Formula  Symmetry  Case  Functional  Remark  Result
L12 Fe₃Pd  Pm3̄m  -  WC  -  N(E) within ~0.2 eV of E_F 1.156 states/eV per atom; ⟨v_F⟩ 3.039 10⁵ m/s; electron spin polarization in an energy window around E_F -71.95 %; highest spin magnetic moment among all atomic sites 2.760 Bohr magnetons
HfCoNiSi₂ (100) surface  I4̄m2  7.5 Å thick layer  PBEsol  -  N(E) within ~0.2 eV of E_F 0.775 states/eV per atom
ScVSiGe (010) surface  Pmc2₁  15.2 Å thick layer  PBEsol  -  N(E) within ~0.2 eV of E_F 0.823 states/eV per atom
HfWO₄ (010) surface  Cmmm  14.0 Å thick layer  PBE  -  N(E) within ~0.2 eV of E_F 0.688 states/eV per atom
ZrTe₂  P3̄m1  sheet, number of layers: 4  PBE+D3(BJ)  -  N(E) within ~0.2 eV of E_F 0.333 states/eV per atom
Mo  Im-3m  (001) surface, 6.3 Å film  PBE  -  N(E) within ~0.2 eV of E_F 1.318 states/eV per atom
WMo (010) surface  Cmmm  9.0 Å thick layer  r2SCAN  doubtful  N(E) within ~0.2 eV of E_F 0.855 states/eV per atom
rock-salt SnSb (001) surface  Fm3̄m  15.2 Å thick layer  PW91  -  N(E) within ~0.2 eV of E_F 0.514 states/eV per atom
RuO2  P42/mnm  -  PBEsol  -  N(E) within ~0.2 eV of E_F 0.561 states/eV per atom
delafossite PdCoO2  R-3m  -  r2SCAN  doubtful  N(E) within ~0.2 eV of E_F 0.145 states/eV per atom
NiSi  Pmmn  (001) surface, 9.4 Å film  r2SCAN  -  N(E) within ~0.2 eV of E_F 0.400 states/eV per atom
YHg  Pm3̄m  -  r2SCAN  -  N(E) within ~0.2 eV of E_F 0.762 states/eV per atom; ⟨v_F⟩ 4.828 10⁵ m/s
SnGe₃  P3m1  -  rSCAN  -  N(E) within ~0.2 eV of E_F 0.047 states/eV per atom
Pt  Fm-3m  (001) surface, 17.9 Å film  PBE  -  N(E) within ~0.2 eV of E_F 1.935 states/eV per atom
Fe₂Ni (0001) surface  P3̄m1  9.8 Å thick layer  PBE  -  N(E) within ~0.2 eV of E_F 1.173 states/eV per atom; electron spin polarization in an energy window around E_F -76.61 %; highest spin magnetic moment among all atomic sites 3.010 Bohr magnetons
FeCoSeTe  Pmm2  -  rev-vdW-DF2  -  N(E) within ~0.2 eV of E_F 0.546 states/eV per atom; ⟨v_F⟩ 3.234 10⁵ m/s
TiSi  -  (100) film, around 11 angstroms thick, outermost titanium swapped out for niobium  PBE  -  N(E) within ~0.2 eV of E_F 0.597 states/eV per atom
L12 AgPt₃ (111) surface  Pm3̄m  6.8 Å thick layer  WC  -  N(E) within ~0.2 eV of E_F 1.129 states/eV per atom
SnP  I4mm  -  PBEsol+D3  -  N(E) within ~0.2 eV of E_F 0.247 states/eV per atom; ⟨v_F⟩ 13.70 10⁵ m/s
MgAl2  P-3m1  (10-11) surface, 5.1 Å film  PBEsol  -  N(E) within ~0.2 eV of E_F 0.422 states/eV per atom
L12 ScAl3  Pm-3m  -  PBEsol  -  N(E) within ~0.2 eV of E_F 0.329 states/eV per atom; ⟨v_F⟩ 7.151 10⁵ m/s
GaAlSb₂ (010) surface  Cm  5.5 Å thick layer  PBEsol  -  N(E) within ~0.2 eV of E_F 0.358 states/eV per atom
IrO2  Pa-3  (110) surface, 5.2 Å film  PBEsol  doubtful: the cells may differ in a second way, such as a distortion that only some of them made, so their differences needn't come from the stated change  N(E) within ~0.2 eV of E_F 0.418 states/eV per atom
Cu₂HfP₂ (0001) surface  P3̄m1  18.2 Å thick layer  RPBE  -  N(E) within ~0.2 eV of E_F 0.144 states/eV per atom